DFT results

LaLuAl2O6 (I-42m, #121), +3% (001) biaxial strain by PBEsol (remark: doubtful) -> hole eff. mass (directional harmonic avg.) 1.373 m0
zinc-blende aluminium arsenide, under uniaxial strain of -1.2% in the [001] direction by PBE -> hole eff. mass (directional harmonic avg.) 0.259 m0, strain energy 0.773 meV/atom, uniaxial normal stress (compression negative) -0.847 GPa
InAlO3 (R-3c, #167) by AM05 -> hole eff. mass (directional harmonic avg.) 1.734 m0
ordered PbS0.5Se0.5 (Pmm2, #25) by revPBE (remark: doubtful) -> hole eff. mass (directional harmonic avg.) 0.159 m0
RbPbI2Br (Pmmm, #47), P = 1.5 GPa by optB88-vdW -> hole eff. mass (directional harmonic avg.) 0.357 m0
Y3Sc2Al3N8 (Cm, #8) by PBEsol -> hole eff. mass (directional harmonic avg.) 0.459 m0
SiO2 (I4/mmm) by r2SCAN (remark: doubtful) -> hole eff. mass (directional harmonic avg.) 1.733 m0
AlSi2TaO8 (I-4m2, #119) by LAK -> hole eff. mass (directional harmonic avg.) 1.916 m0
Bi4PO4Br (C2/m, #12) by r2SCAN -> hole eff. mass (directional harmonic avg.) 0.559 m0
ordered InGa0.5Al0.5O3 (P-6m2, #187), under uniaxial strain of -0.8% in the [0001] direction by LDA (remark: doubtful) -> hole eff. mass (directional harmonic avg.) 1.778 m0
rutile GeO2 (P42/mnm), +3% shear strain between [110] and [001] by PBE -> hole eff. mass (directional harmonic avg.) 1.348 m0, strain energy 3.557 meV/atom, tangential stress 3.892 GPa
Zn3AlGaO6 (R3m, #160) by PBE -> hole eff. mass (directional harmonic avg.) 1.130 m0
Mg2Cd4S3Se3 (P3m1, #156), P = 2 GPa by LDA -> hole eff. mass (directional harmonic avg.) 0.359 m0
LaYIn2O6 (P3m1, #156), P = 3 GPa by PBEsol -> hole eff. mass (directional harmonic avg.) 4.304 m0
Y2HfGeO7 (Cm, #8), P = 5 GPa by PBE (remark: doubtful) -> hole eff. mass (directional harmonic avg.) 8.001 m0
ordered K0.5Na0.5LiSe (P4mm, #99) by PBE (remark: doubtful) -> hole eff. mass (directional harmonic avg.) 0.711 m0
Ge2SiN4 (Cc, #9) by LDA (remark: doubtful) -> hole eff. mass (directional harmonic avg.) 1.286 m0
TiSi3C4 (P3m1, #156) by LDA -> hole eff. mass (directional harmonic avg.) 0.728 m0
TaMnCoAl (F-43m) by rSCAN -> hole eff. mass (directional harmonic avg.) 0.650 m0
Al4PAs3 (Pmm2) by r2SCAN+D3(BJ) (remark: doubtful) -> hole eff. mass (directional harmonic avg.) 0.291 m0
lutetium scandium oxide (I4/mcm, #140) by PBE (remark: doubtful) -> hole eff. mass (directional harmonic avg.) 1.034 m0
CdCl2 (R-3m) by r2SCAN+D3(BJ)-ATM (remark: doubtful) -> hole eff. mass (directional harmonic avg.) 1.362 m0
Sr2ZrSnO6 (I4/m), +2% biaxial strain in the (110) plane by PBE (remark: doubtful) -> hole eff. mass (directional harmonic avg.) 2.112 m0
Li7TaO6 (R3, #146), under biaxial strain of +1.5% in the (0001) plane, other dimensions fixed by r2SCAN -> hole eff. mass (directional harmonic avg.) 1.224 m0